compound & case & theory & remark & result \\
\hline
interstitial H at the (114)[1-10] symmetric tilt grain boundary in C11b MoSi2 & one solute atom per 0.81 nm² & RPBE & not checked against measurements; the fracture surfaces are metastable & Rice-Wang change in cleavage work per impurity atom (negative when embrittling), impurity left in place on cleavage -0.30 eV \\
Σ3 (111)[1-10] symmetric tilt CSL boundary in CsCl-type NiAl with Ni substituted by Cu & one solute atom per 0.57 nm² & r2SCAN meta-GGA & not checked against measurements & Rice-Wang ΔW_sep per solute, most favorable free-surface site on either side of the fracture (< 0 embrittling) -0.47 eV; change in work of separation per area, solute in the most favourable surface site on either side of the fracture -0.13 J/m²; fracture-surface segregation energy, lowest over the sites of both surfaces, relative to substitutional solute in bulk NiAl (negative = attractive) -0.68 eV \\
Sc at the Σ7 symmetric tilt grain boundary with [0001] tilt axis and (21-30) boundary plane in hcp Ru & one solute atom per 0.61 nm² & r2SCAN meta-GGA & only its sign was checked against measurements; the host has moments that may be an artifact & Rice-Wang change in cleavage work per impurity atom (negative when embrittling), impurity left in place on cleavage 0.17 eV; change in work of separation per unit area (solute left in its as-cleaved position) 0.04 J/m² \\
interstitial H atom at the coincidence interface formed by the RuAl(110) and Ti(0001) surfaces & one solute atom per 1.26 nm², matched at 10:18 surface cells, rotated by 5.3°, Ti strained by -2.2% and -4.2% & GGA-PBEsol & the same calculation in r2SCAN missed its lab check; an idealized interface, with no sites tried inside the Ti; the conductor would break within itself first & Rice-Wang change in work of separation per solute atom, solute on the Ti fracture surface (negative if embrittling) -0.63 eV \\
H segregated at the Σ3 (112)[1-10] symmetric tilt grain boundary in fcc Rh & one solute atom per 0.71 nm² & RPBE & only its sign in r2SCAN was checked against measurements & Rice-Wang change in cleavage work per impurity atom (negative when embrittling), impurity left in place on cleavage -0.46 eV \\
F (interstitial) at the CSL interface between WSi2(110) (tetragonal) and TaN(0001) (WC prototype, Ta-terminated) & one solute atom per 0.71 nm², matched at 4:9 surface cells, rotated by 0.2°, TaN strained by 3.1% and 2.3% & r2SCAN meta-GGA & this method missed its lab check; an idealized interface, with no sites tried inside the TaN; the host has moments that may be an artifact; the conductor would break within itself first & Rice-Wang embrittlement energy per solute atom, signed negative for embrittlers and positive for cohesion enhancers, solute ending up on the TaN fracture surface -3.67 eV; segregation-induced change in W_sep per unit area (solute staying on the TaN fracture surface) -0.83 J/m² \\
S substituting for Ru at the Σ3 (112)[1-10] symmetric tilt grain boundary in CsCl-type RuAl & one solute atom per 0.87 nm² & GGA-PBEsol & not checked against measurements & Rice-Wang ΔW_sep per solute, most favorable free-surface site on either side of the fracture (< 0 embrittling) -3.11 eV \\
Si at the coincidence interface of Rh(111) with Si-terminated 3C-SiC(111) & one solute atom per 0.75 nm², matched at 4:3 surface cells, rotated by 30°, SiC strained by 0.7% and 0.7% & r2SCAN meta-GGA & this method missed its lab check; an idealized interface, with no sites tried inside the SiC; the conductor would break within itself first; includes a transfer of charge that parted faces wouldn't have & Rice-Wang embrittlement energy per solute atom, signed negative for embrittlers and positive for cohesion enhancers, solute ending up on the SiC fracture surface 0.56 eV; segregation-induced change in W_sep per unit area (solute staying on the SiC fracture surface) 0.12 J/m² \\
C substituting for Si at the Σ9 (221)[1-10] symmetric tilt grain boundary in fluorite CoSi2 & one solute atom per 1.27 nm² & r2SCAN meta-GGA & not checked against measurements & Rice-Wang ΔW_sep per solute, most favorable free-surface site on either side of the fracture (< 0 embrittling) -0.02 eV; change in work of separation per area, solute in the most favourable surface site on either side of the fracture 0.00 J/m²; fracture-surface segregation energy, lowest over the sites of both surfaces, relative to substitutional solute in bulk CoSi2 (negative = attractive) -1.26 eV \\
N-doped Cu(111)/bilayer graphene coincidence interface & one solute atom per 0.66 nm², matched at 12:13 surface cells, rotated by 16.1°, graphene strained by -1.5% and -1.5% & r²SCAN+rVV10 & the same calculation in r2SCAN missed its lab check; an idealized interface, with no sites tried inside the graphene & Rice-Wang change in work of separation per solute atom, solute on the Cu fracture surface (negative if embrittling) -0.15 eV; ΔW_sep (solute on the Cu fracture surface) -0.04 J/m² \\
W-decorated bcc Mo Σ3(110) twist GB & one solute atom per 0.84 nm² & GGA-PBEsol & only its sign in r2SCAN was checked against measurements & Rice-Wang ΔW_sep per solute, most favorable free-surface site on either side of the fracture (< 0 embrittling) 0.00 eV \\
F interstitial at the coincidence-site-lattice interface between tetragonal WSi2(110) and Ti-terminated TiN(111) & one solute atom per 0.71 nm², matched at 4:9 surface cells, rotated by 0.2°, TiN strained by 1.2% and 0.4% & r2SCAN meta-GGA & this method missed its lab check; an idealized interface, with no sites tried inside the TiN; the conductor would break within itself first & Rice-Wang embrittlement energy per solute atom, signed negative for embrittlers and positive for cohesion enhancers, solute ending up on the WSi2 fracture surface -2.50 eV; segregation-induced change in W_sep per unit area (solute staying on the WSi2 fracture surface) -0.57 J/m² \\
H at the coincidence interface of Rh(111) with TiN(001) & one solute atom per 1.00 nm², matched at 16:11 surface cells, rotated by 4.3°, TiN strained by 2.4% and -0.8% & r2SCAN meta-GGA & this method missed its lab check; an idealized interface, with no sites tried inside the TiN; the host has moments that may be an artifact & Rice-Wang embrittlement energy per solute atom, signed negative for embrittlers and positive for cohesion enhancers, solute ending up on the TiN fracture surface 0.19 eV; segregation-induced change in W_sep per unit area (solute staying on the TiN fracture surface) 0.03 J/m² \\
Zn at the Σ11 (113)[1-10] symmetric tilt grain boundary of fcc Cu & one solute atom per 0.85 nm² & RPBE & only its sign in r2SCAN was checked against measurements & Rice-Wang ΔW_sep per solute, most favorable free-surface site on either side of the fracture (< 0 embrittling) -0.20 eV \\
As substituting for Si at the coincidence interface of C54 TiSi2(001) with two sheets of graphene & one solute atom per 0.59 nm², matched at 1:4 surface cells, rotated by 0.1°, graphene strained by -2.8% and -3.4%, with a the shortest axis and c the longest & RPBE+D4 & the same calculation in r2SCAN missed its lab check; an idealized interface, with no sites tried inside the graphene & Rice-Wang embrittlement energy per solute atom, signed negative for embrittlers and positive for cohesion enhancers, solute ending up on the TiSi2 fracture surface 0.15 eV \\
Mo segregant at the coincidence interface between Rh(111) and β-Si3N4(0001) & one solute atom per 1.56 nm², matched at 25:3 surface cells, rotated by 30°, Si3N4 strained by 2% and 2% & GGA-PBEsol & the same calculation in r2SCAN missed its lab check; an idealized interface, with no sites tried inside the Si3N4; includes a transfer of charge that parted faces wouldn't have & Rice-Wang embrittlement energy per solute atom, signed negative for embrittlers and positive for cohesion enhancers, solute ending up on the Si3N4 fracture surface 2.46 eV \\
substitutional Cl on Mo sites at the MoSi2(110)/TiN(111) interface (tetragonal MoSi2, Ti-terminated TiN) & one solute atom per 0.71 nm², matched at 4:9 surface cells, rotated by 0.1°, TiN strained by 0.9% and 0.6% & GGA-PBEsol & the same calculation in r2SCAN missed its lab check; an idealized interface, with no sites tried inside the TiN; the conductor would break within itself first & Rice-Wang embrittlement energy per solute atom, signed negative for embrittlers and positive for cohesion enhancers, solute ending up on the MoSi2 fracture surface -3.20 eV \\
interstitial N at the Σ5 (210)[001] symmetric tilt grain boundary in L12 Al3Sc & one solute atom per 1.12 nm² & RPBE & not checked against measurements & Rice-Wang change in cleavage work per impurity atom (negative when embrittling), impurity left in place on cleavage -0.13 eV \\
interstitial H at the coincidence interface of Si-terminated CoSi2(111) with N-terminated WC-type TaN(0001) & one solute atom per 0.86 nm², matched at 7:12 surface cells, rotated by 10.9°, TaN strained by -2.2% and -2.2% & GGA-PBEsol & the same calculation in r2SCAN missed its lab check; an idealized interface, with no sites tried inside the TaN; a lower structure may exist; the clean interface may be only metastable; the conductor would break within itself first; the fracture surfaces are metastable & Rice-Wang embrittlement energy per solute atom, signed negative for embrittlers and positive for cohesion enhancers, solute ending up on the TaN fracture surface -1.29 eV \\
interstitial C at the coincidence interface of tetragonal MoSi2(110) with β-Si3N4(0001) & one solute atom per 0.53 nm², matched at 3:1 surface cells, rotated by 29.9°, Si3N4 strained by 3.1% and 2.8% & GGA-PBEsol & the same calculation in r2SCAN missed its lab check; an idealized interface, with no sites tried inside the Si3N4; the fracture surfaces are metastable & Rice-Wang embrittlement energy per solute atom, signed negative for embrittlers and positive for cohesion enhancers, solute ending up on the MoSi2 fracture surface 0.80 eV \\
B substitution for Si at the (011) TB in MnP-type NiSi & one solute atom per 0.66 nm² & r2SCAN meta-GGA & not checked against measurements & Rice-Wang ΔW_sep per solute, most favorable free-surface site on either side of the fracture (< 0 embrittling) -0.60 eV; change in work of separation per area, solute in the most favourable surface site on either side of the fracture -0.14 J/m²; fracture-surface segregation energy, lowest over the sites of both surfaces, relative to substitutional solute in bulk NiSi (negative = attractive) -0.80 eV \\
O segregated at the Σ3 (111)[1-10] symmetric tilt grain boundary in fcc Ir & one solute atom per 0.77 nm² & r2SCAN meta-GGA & only its sign was checked against measurements & Rice-Wang ΔW_sep per solute, most favorable free-surface site on either side of the fracture (< 0 embrittling) -3.55 eV; change in work of separation per area, solute in the most favourable surface site on either side of the fracture -0.74 J/m² \\
Mn_Al at the metastable Σ5 (310)[001] STGB in θ-CuAl2 & one solute atom per 0.91 nm² & r2SCAN meta-GGA & not checked against measurements & Rice-Wang ΔW_sep per solute, most favorable free-surface site on either side of the fracture (< 0 embrittling) 0.21 eV; change in work of separation per area, solute in the most favourable surface site on either side of the fracture 0.04 J/m²; fracture-surface segregation energy, lowest over the sites of both surfaces, relative to substitutional solute in bulk CuAl2 (negative = attractive) -0.19 eV \\
Cu on the Ru site at the coincidence interface between RuAl(110) and Si-terminated 3C-SiC(111) & one solute atom per 1.64 nm², matched at 13:20 surface cells, rotated by 16.1°, SiC strained by 0.8% and -1.3% & r2SCAN meta-GGA & this method missed its lab check; an idealized interface, with no sites tried inside the SiC; the host has moments that may be an artifact; includes a transfer of charge that parted faces wouldn't have & Rice-Wang embrittlement energy per solute atom, signed negative for embrittlers and positive for cohesion enhancers, solute ending up on the SiC fracture surface 1.36 eV; segregation-induced change in W_sep per unit area (solute staying on the SiC fracture surface) 0.13 J/m² \\